When a short-circuited Mo(110)/wurtzite Al0.67Sc0.33N(0001)/Mo(110) capacitor (8 cation planes thick, ordered alloy with zigzag chains of the rarer cation, bcc Mo strained to fit the film, abrupt single-domain model, with Pt in place of the metal of the electrode's first plane at its top interface, polarized away from the top interface, planes counted from the interface that the polarization points away from) is calculated with r²SCAN+rVV10 (remark: not checked against measurements; an electrode reconstructed), the out-of-plane polar cation–anion displacement in cation layer 7 is 0.48 Å and the out-of-plane polar cation–anion displacement in cation layer 8 is 0.51 Å.